Within r2SCAN, KBa3RhO6 [R-3c] is found to have a nearest-neighbour bond length d(Rh–O) of 2.01 Å, a nearest-neighbour bond length d(K–O) of 2.61 Å and a nearest-neighbour bond length d(Ba–O) of 2.71 Å.
Within r2SCAN, Gd2GaSbO7 [Imma] is found to have a nearest-neighbour bond length d(Sb–O) of 1.97 Å, a nearest-neighbour bond length d(Ga–O) of 1.99 Å and a nearest-neighbour bond length d(Gd–O) of 2.21 Å.
FeCo14Zn [Amm2] was studied in r2SCAN, where its magnetization equals 1.84 T and its spin polarisation P(EF) equals -66 %.
Within r²SCAN + SOC, LiAgV2O4F4 [P2/c] is found to have a r2SCAN gap with SOC of 1.95 eV.
Nb2FeSi3 [P63/mmc] was studied in r2SCAN, where its R(450 nm) equals 58 %, its R(550 nm) equals 51 %, its R(633 nm) equals 54 % and its R(650 nm) equals 54 %.
Within r2SCAN, Ca3AuO [Pm-3m] is found to have a nearest-neighbour bond length d(Ca–O) of 2.37 Å and a nearest-neighbour bond length d(Ca–Au) of 3.35 Å.
CaPd2Sb2 [I4/mmm] was studied in r2SCAN, where its ΔHf equals -0.73 eV/atom.
NaTlGeF6 [P312] was studied in r2SCAN, where its principal EFG component Vzz at the Ge site equals 0.41 ×10²¹ V/m², its ηQ(Ge) equals 0.00, its absolute value of the nuclear quadrupole coupling constant of germanium equals 1.95 MHz, its Ge NQR frequency ν_NQR (highest line) equals 0.325 MHz, its principal EFG component Vzz at the F site equals 13.4 ×10²¹ V/m² and its ηQ(F) equals 0.10.
Within r2SCAN, Ag2Mo3OSe6 [P-62m] is found to have a principal EFG component Vzz at the Ag site of -13.3 ×10²¹ V/m², a ηQ(Ag) of 0.01, a principal EFG component Vzz at the Mo site of -4.72 ×10²¹ V/m², a ηQ(Mo) of 0.11, an absolute value of the nuclear quadrupole coupling constant of molybdenum of 2.51 MHz and a Mo NQR frequency ν_NQR (highest line) of 0.752 MHz.
Y4SbTe3 [I4/mmm] was studied in r²SCAN+rVV10, where its interband ε2 at 0.5 eV equals 16, its interband ε2 at 0.75 eV equals 3.6, its interband ε2 at 1 eV equals 1.9, its interband ε2 at 1.25 eV equals 1.4, its interband ε2 at 1.5 eV equals 1.5 and its interband ε2 at 2 eV equals 2.5.
Within r²SCAN+U+rVV10 shifted to the HSE06 gap, WO3N2H4 [P3221] is found to have a long-wavelength refractive index of 1.96, an optical dielectric constant of 3.83, a n at 589 nm of 2.00, a long-wavelength Δn of 0.042, an optical anisotropy Δn (589 nm) of 0.048 and a νd of 30.
BaSr7Co2Fe6O24 [Amm2] was studied in r²SCAN+U, where its volume equals 11.5 Å3/atom.
Within r²SCAN+rVV10, C30H20Cu4N2O16 [P-1] is found to have an electron effective mass for density of states calculations of 18 m0, a Nc at 300 K of 1.9e+21 cm^-3, an energy offset of the next same-spin conduction band of 0.01 eV, a mh* (DOS) of 9.5 m0, an effective DOS Nv (T = 300 K) of 7.3e+20 cm^-3 and a separation of the two highest valence bands in the VBM spin channel of 0.00 eV.
Within r2SCAN, La11Co5In [C2/m] is found to have a number of electrons in occupied 5s states per In atom of 1.3, an occupied In 5s band centre relative to EF of -5.21 eV, a number of electrons in occupied 5p states per In atom of 2.3 and an occupied In 5p band centre relative to EF of -1.07 eV.
BeGeCl4 [Cmcm] was studied in r2SCAN, where its r²SCAN bandgap excluding SOC equals 4.25 eV.
Within r2SCAN, Ti3Fe4Zn [P4/mmm] is found to have a R(450 nm) of 48 %, a R(550 nm) of 49 %, a R(633 nm) of 48 % and a R(650 nm) of 48 %.